First-principles data

Calculations on perovskite BaTiO3 with 1 Al for Ti and 1 Ta for Ti in 8 formula units (lowest arrangement found, stress-free, space group Cm, pseudocubic axes a ≤ b ≤ c) with PBEsol (remark: not checked against measurements; includes local shifts around the defects) yield a mean polar displacement of Ti along a of 0.059 Å, a mean polar displacement of Ti along b of 0.059 Å and a mean polar displacement of Ti along c of 0.098 Å.
With r2SCAN+rVV10, we obtain for SrTiO3 with the perovskite structure ((110) film at -2% biaxial strain, space group Imm2, pseudocubic axes a ≤ b) (remark: not checked against measurements; functionals disagree on whether it's polar; omits the quantum motion that keeps real SrTiO3 non-polar) a mean polar displacement of Ti along a of 0.016 Å, a mean polar displacement of Ti along b of 0.016 Å and a mean polar displacement of Ti along c of 0.000 Å.
With PBEsol, we obtain for Sn-alloyed anatase TiO2 with 3 Sn on the Ti sublattice per 8 formula units (space group P2, single quasi-random configuration, relaxed stress-free cell, referred to ideal anatase axes with a ≤ b) (remark: not checked against measurements; includes local shifts around the defects) a mean polar displacement of Ti along a of 0.002 Å, a mean polar displacement of Ti along b of 0.002 Å, a mean polar displacement of Ti along c of 0.000 Å and an ionic polarization from formal charges of 0.2 μC/cm².
Calculations on anatase TiO2 co-doped with 1 Mg substituting for Ti and 2 interstitial H per 16 formula units (most stable of the configurations tested, unstressed, P1 space group, axes in the ideal anatase setting with a ≤ b) with r2SCAN+rVV10 (remark: not checked against measurements; includes local shifts around the defects) yield a mean polar displacement of Ti along a of 0.018 Å, a mean polar displacement of Ti along b of 0.002 Å, a mean polar displacement of Ti along c of 0.001 Å and an ionic polarization from formal charges of 2.3 μC/cm².
Calculations on rutile TiO2 with 2 Lu for Ti and 1 O vacancy in 16 formula units (lowest arrangement found, stress-free, space group P1, the ideal rutile cell's axes a ≤ b) with LDA (remark: not checked against measurements; the rutile cell can't hold a distortion that may lower it; undoped rutile TiO2 comes out much too soft; includes local shifts around the defects) yield a mean polar displacement of Ti along a of 0.039 Å, a mean polar displacement of Ti along b of 0.037 Å and a mean polar displacement of Ti along c of 0.014 Å.
Calculations on BaTiO3 with the perovskite structure ((001) film coherently strained to SrRuO3, space group P4mm, pseudocubic axes with a ≤ b) with r2SCAN+rVV10 (remark: not checked against measurements) yield a mean polar displacement of Ti along a of 0.000 Å, a mean polar displacement of Ti along b of 0.000 Å and a mean polar displacement of Ti along c of 0.209 Å.
With r2SCAN+rVV10, we obtain for rutile TiO2 with 2 Gd for Ti and 1 O vacancy in 8 formula units (lowest arrangement found, stress-free, space group C2, the ideal rutile cell's axes a ≤ b) (remark: not checked against measurements; undoped rutile TiO2 comes out much too soft; includes local shifts around the defects) a mean polar displacement of Ti along a of 0.085 Å, a mean polar displacement of Ti along b of 0.085 Å, a mean polar displacement of Ti along c of 0.000 Å and an ionic polarization from formal charges of 9.9 μC/cm².
With LDA, we obtain for a rutile cell of 8 TiO2 formula units in which germanium replaces 2 of the titanium atoms (one fully relaxed SQS cell, Imm2, axes of the ideal rutile cell, a ≤ b) (remark: not checked against measurements; functionals disagree on whether it's polar; undoped rutile TiO2 comes out much too soft; includes local shifts around the defects) a mean polar displacement of Ti along a of 0.000 Å, a mean polar displacement of Ti along b of 0.000 Å, a mean polar displacement of Ti along c of 0.002 Å and an ionic polarization from formal charges of 0.1 μC/cm².
Calculations on Ruddlesden-Popper Sr3Ti2O7 with 1 La for Sr and 1 Sc for Ti in 2 formula units (lowest arrangement found, stress-free, space group P1, the ideal Ruddlesden-Popper cell's axes a ≤ b) with LDA (remark: not checked against measurements; includes local shifts around the defects) yield a mean polar displacement of Ti along a of 0.008 Å, a mean polar displacement of Ti along b of 0.033 Å and a mean polar displacement of Ti along c of 0.077 Å.
Calculations on a rutile cell of 8 TiO2 formula units in which silicon replaces 1 of the titanium atoms ((110)-oriented C2 film, biaxial misfit strain um = +2%, parent rutile cell axes ordered a ≤ b) with r2SCAN+rVV10 (remark: not checked against measurements; functionals disagree on how polar it is; for one orientation of the dopants; undoped rutile TiO2 comes out much too soft; includes local shifts around the defects) yield a mean polar displacement of Ti along a of 0.018 Å, a mean polar displacement of Ti along b of 0.018 Å and a mean polar displacement of Ti along c of 0.000 Å.
Calculations on the rutile phase of TiO2 ((101)-oriented film, in-plane lattice fixed to that of MoO2, space group P1, axes as in undistorted rutile) with PBEsol (remark: not checked against measurements; undoped rutile TiO2 comes out much too soft) yield a mean polar displacement of Ti along a of 0.001 Å, a mean polar displacement of Ti along b of 0.001 Å, a mean polar displacement of Ti along c of 0.003 Å and an ionic polarization from formal charges of 0.7 μC/cm².
Calculations on anatase TiO2 with 4 Al for Ti and 2 O vacancies in 12 formula units (one quasi-random cell, stress-free, space group P1, the ideal anatase cell's axes a ≤ b) with r2SCAN+rVV10 (remark: not checked against measurements; an anion lies between two sites, so this means little; includes local shifts around the defects) yield a mean polar displacement of Ti along a of 0.000 Å, a mean polar displacement of Ti along b of 0.138 Å, a mean polar displacement of Ti along c of 0.105 Å and an ionic polarization from formal charges of 24.1 μC/cm².
With r2SCAN+rVV10, we obtain for perovskite SrTiO3 with 1 Y for Ti and 1 Ta for Ti in 4 formula units (lowest arrangement found, stress-free, space group P1, pseudocubic axes a ≤ b ≤ c) (remark: not checked against measurements; omits the quantum motion that keeps real SrTiO3 non-polar; includes local shifts around the defects) a mean polar displacement of Ti along a of 0.037 Å, a mean polar displacement of Ti along b of 0.129 Å and a mean polar displacement of Ti along c of 0.137 Å.
Calculations on Al-doped rutile TiO2 with 2 Al replacing Ti and 1 O vacancy per 8 formula units ((001) film, biaxial strain ε = 0%, minimum-energy configuration among those sampled, Cm space group, ideal rutile coordinates with a ≤ b) with LDA (remark: not checked against measurements; undoped rutile TiO2 comes out much too soft; includes local shifts around the defects) yield a mean polar displacement of Ti along a of 0.033 Å, a mean polar displacement of Ti along b of 0.033 Å, a mean polar displacement of Ti along c of 0.041 Å and an ionic polarization from formal charges of 11.5 μC/cm².
Calculations on Ruddlesden-Popper Sr4Ti3O10 with 2 Al for Ti and 1 O vacancy in 2 formula units (lowest arrangement found, stress-free, space group Amm2, the ideal Ruddlesden-Popper cell's axes a ≤ b) with LDA (remark: not checked against measurements; its symmetry isn't settled; includes local shifts around the defects) yield a mean polar displacement of Ti along a of 0.000 Å, a mean polar displacement of Ti along b of 0.000 Å, a mean polar displacement of Ti along c of 0.033 Å and an ionic polarization from formal charges of 2.4 μC/cm².
Calculations on RP-structured Ca3Ti2O7 ((001) film at +2% biaxial strain, space group Cmc21, the ideal Ruddlesden-Popper cell's axes a ≤ b) with LDA (remark: not checked against measurements) yield a mean polar displacement of Ti along a of 0.085 Å, a mean polar displacement of Ti along b of 0.085 Å and a mean polar displacement of Ti along c of 0.000 Å.
Calculations on perovskite SrTiO3 with 1 La for Sr and 1 Al for Ti in 4 formula units (lowest arrangement found, (111) film at +2% biaxial strain, space group P1, pseudocubic axes a ≤ b ≤ c) with PBEsol (remark: not checked against measurements; functionals disagree on how polar it is; for one orientation of the dopants; omits the quantum motion that keeps real SrTiO3 non-polar; includes local shifts around the defects) yield a mean polar displacement of Ti along a of 0.023 Å, a mean polar displacement of Ti along b of 0.056 Å and a mean polar displacement of Ti along c of 0.002 Å.
Calculations on a rutile-type TiO2–SiO2 superlattice with (110) interfaces (2 and 2 cation planes in turn, stress-free, space group Pma2, the ideal rutile cell's axes a ≤ b) with LDA (remark: not checked against measurements; functionals disagree on whether it's polar; its symmetry isn't settled; undoped rutile TiO2 comes out much too soft) yield a mean polar displacement of Ti along a of 0.000 Å, a mean polar displacement of Ti along b of 0.000 Å and a mean polar displacement of Ti along c of 0.007 Å.
With r2SCAN+rVV10, we obtain for perovskite (SrTiO3)_4 containing 1 substitutional Zr at Ti positions ((001) epitaxial film at a biaxial misfit strain of -1%, P1 phase, pseudocubic axes chosen so that a ≤ b) (remark: not checked against measurements; for one orientation of the dopants; omits the quantum motion that keeps real SrTiO3 non-polar; includes local shifts around the defects) a mean polar displacement of Ti along a of 0.005 Å, a mean polar displacement of Ti along b of 0.004 Å and a mean polar displacement of Ti along c of 0.092 Å.
With r2SCAN+rVV10, we obtain for BaTiO3 with the perovskite structure ((001)-oriented film under -1% biaxial strain, monoclinic Cm phase, pseudocubic axes with a ≤ b) (remark: not checked against measurements; functionals give different space groups) a mean polar displacement of Ti along a of 0.065 Å, a mean polar displacement of Ti along b of 0.065 Å and a mean polar displacement of Ti along c of 0.157 Å.
With PBEsol, we obtain for a Ruddlesden-Popper Sr3Ti2O7 supercell (2 f.u.) in which Zr replaces 2 of the Ti atoms (lowest arrangement found, stress-free, space group P21, the ideal Ruddlesden-Popper cell's axes a ≤ b) (remark: not checked against measurements; functionals disagree on whether it's polar; includes local shifts around the defects) a mean polar displacement of Ti along a of 0.003 Å, a mean polar displacement of Ti along b of 0.003 Å, a mean polar displacement of Ti along c of 0.000 Å and an ionic polarization from formal charges of 0.8 μC/cm².
Calculations on anatase TiO2 with 1 Be for Ti and 1 W for Ti in 8 formula units (lowest arrangement found, stress-free, space group P1, the ideal anatase cell's axes a ≤ b) with r2SCAN+rVV10 (remark: not checked against measurements; includes local shifts around the defects) yield a mean polar displacement of Ti along a of 0.007 Å, a mean polar displacement of Ti along b of 0.026 Å and a mean polar displacement of Ti along c of 0.031 Å.
Calculations on (La, Ta) co-doped anatase TiO2 (1 La_Ti + 1 Ta_Ti in 16 f.u.) (most stable of the configurations tested, unstressed, C2 space group, axes in the ideal anatase setting with a ≤ b) with r2SCAN+rVV10 (remark: not checked against measurements; includes local shifts around the defects) yield a mean polar displacement of Ti along a of 0.013 Å, a mean polar displacement of Ti along b of 0.013 Å and a mean polar displacement of Ti along c of 0.000 Å.
Calculations on anatase TiO2 co-doped with 1 Sc substituting for Ti and 1 interstitial H per 8 formula units (most stable of the configurations considered, cell and ions relaxed without stress, Cm (No. 8), a ≤ b along the ideal anatase axes) with PBEsol (remark: not checked against measurements; includes local shifts around the defects) yield a mean polar displacement of Ti along a of 0.026 Å, a mean polar displacement of Ti along b of 0.000 Å, a mean polar displacement of Ti along c of 0.010 Å and an ionic polarization from formal charges of 2.3 μC/cm².